First-principles data

AlY3N4(11-20) surface (R-3m, no. 166), 8.3 Å slab by HSEsol -> ionization energy 3.38 eV
orthorhombic caesium lead bromide(010) surface (Pnma, no. 62), 4.5 Å slab by DFT-PBE -> CBM depth below vacuum 2.53 eV
In4AsP2Sb (P-42m) by DFT (LDA) -> polycrystalline longitudinal sound velocity 4.240 km s⁻¹, vt (polycrystal) 2.261 km s⁻¹, Debye temperature from elastic constants 248.6 K
NaTl-type CdLi(111) surface (Fd-3m, no. 227), 11.6 Å slab by DFT-PBEsol (remark: doubtful: it includes the strain energy of another functional's geometry) -> surface energy γ 0.68 J/m^2
titanium monosilicide(100) surface (Cmmm, no. 65), 9.0 Å slab by DFT-PBEsol -> vacuum work function 3.92 eV
Mg3Se2S (Cmc2_1, no. 36) by GLLB-SC -> electron effective mass 0.26 m0
CaSi2 (C2/m), Sr substituting for Ca, 1 in 12 by DFT-PBEsol -> density of states within about 0.4 eV of the Fermi energy 0.290 states/eV per atom
BaHfO2 (R3m), (11-20) surface, 3.7 Å film by DFT-PBE -> average distance from each atom to its closest neighbor 2.098 Å, slab thickness between the outermost nuclei 2.732 Å, minimum distance between any two atoms 1.915 Å
GaCuAsCl(010) surface (Cc, no. 9), 11.8 Å slab by DFT-PBE -> ionization energy 4.76 eV
Sn2GeSeTe2 (P3m1, no. 156), neutral antisite Ge on the Sn sublattice (GeSn) (next to 6 Te), 24-atom cell, chemical potentials of the pure elements by PET-OMAD-S (machine-learned potential) -> E_f 0.41 eV
CsCaH3 (R-3m), neutral O interstitial, under -1% of biaxial strain in the (111) plane (on the ordered crystal's own axes), 45-atom cell, from the pure elements by DFT (LDA) -> E_f -4.15 eV
WTiO5(100) surface (Pmn2_1, no. 31), 5.7 Å slab by DFT-PBE -> CBM depth below vacuum 5.15 eV
Janus SnSSe (P3m1), sheet, 3 layers by PBE0@PBE (remark: doubtful) -> ionization energy 7.26 eV
Al2InScO6 (R3, no. 146) by DFT-PBEsol -> bulk modulus B 204 GPa
TiZrHf2Te8 (P2/m, no. 10) by r2SCAN+rVV10 -> calculated bandgap 0.00 eV
Pt2Si (P-62m), (10-10) surface, 22.5 Å film by vdW-DF2 -> density of states within about 0.2 eV of the Fermi energy 0.242 states/eV per atom